First-principles data

compound  system  theory  remark  result
adsorbed CH3CH(CH3)NCHCNC(CH2)CH3 on the Ni-terminated (100) surface of δ-Ni2Si (axis convention b < a < c)  -  rev-vdW-DF2  -  net Bader charge of the adsorbate -0.24 e; Δφ on adsorption at 1.57 nm² per adsorbate -0.82 eV; highest harmonic vibrational frequency of the adsorbate 3091 cm^-1
atomic Co adsorbed on Si-terminated CoSi2(111) precovered with 2.7 Co per nm²  slab cell with a surface area of 1.12 nm²  rev-vdW-DF2  -  net Bader charge of the adsorbate -0.31 e; change in work function due to adsorption -0.06 eV; highest harmonic vibrational frequency of the adsorbate 219 cm^-1
adsorbed atomic sulfur on the pristine α-Al2O3(0001) surface  adsorbate density 0.73 nm^-2  r2SCAN+rVV10  -  net Bader charge of the adsorbate -0.31 e; adsorption-induced vacuum level shift 0.13 eV; absolute net spin population of the adsorbate from Hirshfeld analysis 0.00 μB
CF3COOH adsorbed on hydroxylated monoclinic HfO2(-111), with 2.3 terminal OH and 2.3 bridging OH per nm²  coverage 0.76 per nm², intact  r2SCAN+rVV10  at best metastable, as a reacted form is lower in r2SCAN+rVV10; a bond of the surface opens  net Bader charge of the adsorbate -0.21 e; adsorption-induced vacuum level shift 0.40 eV
Zn(acac) adsorbed on Ru(0001)  acac: acetylacetonate  rev-vdW-DF2  -  net Bader charge of the adsorbate -0.41 e; Δφ on adsorption at 1.02 nm² per adsorbate -1.34 eV; highest harmonic vibrational frequency of the adsorbate 3061 cm^-1
Cl adatom on Mo(110) precovered with 8.0 N atoms per nm²  slab cell with a surface area of 1.12 nm²  rev-vdW-DF2  -  net Bader charge of the adsorbate -0.49 e; change in work function due to adsorption 0.02 eV; highest harmonic vibrational frequency of the adsorbate 258 cm^-1
WF6 adsorbed on fluorinated rutile SnO2(110), with 4.7 terminal F and 4.7 bridging F per nm²  coverage 0.78 per nm², intact  r2SCAN+rVV10  -  net Bader charge of the adsorbate 0.00 e; adsorption-induced vacuum level shift -0.16 eV
CH2OH adsorbed on CoAl(110) exposing both Al and Co atoms  -  rev-vdW-DF2  -  net Bader charge of the adsorbate -0.61 e; Δφ on adsorption at 0.91 nm² per adsorbate -0.56 eV; highest harmonic vibrational frequency of the adsorbate 3533 cm^-1
Hf(MeCp)2Me(OMe) adsorbed on Si(100)-(2×1), with one Cl on each dimer atom  molecular adsorption, coverage 0.42 nm⁻²  r2SCAN+rVV10  at best metastable, as a reacted form is lower in r2SCAN+rVV10  net Bader charge of the adsorbate 0.02 e; adsorption-induced vacuum level shift -0.19 eV
MoO2(NH3)Cl/β-Mo2N(001) (mixed Mo/N termination)  -  rev-vdW-DF2  some starts fell apart, so it may be short-lived  net Bader charge of the adsorbate -1.04 e; Δφ on adsorption at 1.08 nm² per adsorbate -0.48 eV; highest harmonic vibrational frequency of the adsorbate 3432 cm^-1
CH3C(CH2)N adsorbed on the Si-terminated TaSi2(10-12) surface  -  rev-vdW-DF2  the surface itself rearranges  net Bader charge of the adsorbate -1.75 e; Δφ on adsorption at 1.53 nm² per adsorbate -0.46 eV; highest harmonic vibrational frequency of the adsorbate 3024 cm^-1
TiCl4 + clean bixbyite Y2O3(111) system  molecular adsorption, coverage 0.52 nm⁻²  r2SCAN+rVV10  at best metastable, as a reacted form is lower in r2SCAN+rVV10  net Bader charge of the adsorbate -0.54 e; adsorption-induced vacuum level shift 0.54 eV